{"compound": "Fe3 Ge2 La1", "space_group": "P63/mmc", "system": "spin-polarized, FM", "method": "r²SCAN", "unit cell dimension a [Å]": 4.062, "lattice parameter c [Å]": 14.48, "theoretical density [g cm⁻³]": 7.249, "mean nearest-neighbour (NN) spacing [Å]": 2.560}
{"compound": "Rh6CoCuGa8", "space_group": "I4/mmm", "method": "r²SCAN", "remark": "doubtful: it includes the strain energy of another functional's geometry", "formation energy per atom [eV/atom]": -0.56}